{"compound": "InGaSe2", "space_group": "P63mc", "system": "-1% biaxial strain in the (0001) plane", "method": "PET-OMat-S+D3(BJ) (machine-learned potential)", "remark": "without LO-TO splitting", "highest phonon wavenumber at q = 0 (without LO–TO splitting) [1/cm]": 265}
{"compound": "CoCuCs₂F₆", "space_group": "Fm3̄m", "method": "DFT-PBEsol", "net magnetization [Bohr magnetons per atom]": 0.3}
{"compound": "SnAlSrH", "space_group": "P3m1", "method": "DFT (r2SCAN)", "electron effective mass [m_0]": 0.28}
{"compound": "ordered Si₀.₁₂₅Ge₀.₈₇₅", "space_group": "Cm", "system": "-1% biaxial strain in the (010) plane", "method": "DFT (r2SCAN)", "V/N [A^3/atom]": 22}
{"compound": "δ-Al3Pd2", "space_group": "P-3m1", "method": "WC", "remark": "doubtful: it includes the strain energy of another functional's geometry", "E_f [eV/atom]": -0.8}
{"compound": "ordered W₀.₅Mo₀.₅O₃", "space_group": "I4/mmm", "method": "DFT (LDA)", "remark": "doubtful: it includes the strain energy of another functional's geometry", "E_f [eV/atom]": -2.3}
{"compound": "Ga₂Mn₂Lu₂O₉", "space_group": "Pbam", "method": "PBE+U", "unit-cell parameter a [Å]": 7.212, "b-axis lattice constant [Å]": 9.088, "c-axis lattice parameter [Å]": 5.951}
{"compound": "In4N3As", "space_group": "Amm2", "method": "GFN1-xTB (tight binding)", "V/N [A^3/atom]": 19}
{"compound": "Sn₃CuO₄", "space_group": "P4mm", "method": "rev-vdW-DF2", "mass density [g cm⁻³]": 5.990, "mean NN distance [Å]": 2.136, "unit-cell parameter a [Å]": 3.844, "c-axis lattice parameter [Å]": 9.075, "average nearest-neighbor distance at the 4-coordinate Cu site [Å]": 1.954}
{"compound": "TaNbRu6", "space_group": "P4/mmm", "system": "+1.5% biaxial strain in the (100) plane, other dimensions held", "method": "PET-OMat-S (machine-learned potential)", "strain energy per atom [meV per atom]": 10.63, "half-trace of the in-plane stress tensor (compression negative) [GPa]": 7.422}
{"compound": "ordered Ga₀.₅Al₀.₅N", "space_group": "P3m1", "method": "PET-MAD-S 1.6+D3(BJ) (machine-learned potential)", "bulk elastic modulus [GPa]": 198}
{"compound": "β-tridymite silica", "space_group": "P6₃/mmc", "system": "-1.2% biaxial strain in the (0001) plane", "method": "DFT-PBEsol", "lattice strain perpendicular to the (0001) planes [%]": 0.915}
{"compound": "ZnMg₅O₆", "space_group": "C2/m", "system": "-2% biaxial strain in the (001) plane", "method": "PBEsol+D3", "V/N [A^3/atom]": 9}
{"compound": "Pb5S2Se3", "space_group": "R-3m", "system": "+1% uniaxial strain along [11-20]", "method": "DFT (LDA)", "V/N [A^3/atom]": 26}
{"compound": "Ge₂C₃", "space_group": "R3m", "method": "DFT (LDA)", "V/N [A^3/atom]": 11}
{"compound": "Co₅Ru", "space_group": "Amm2", "system": "-3% biaxial strain in the (100) plane", "method": "DFT-PBEsol", "remark": "doubtful", "strain energy per atom [meV per atom]": 36.43}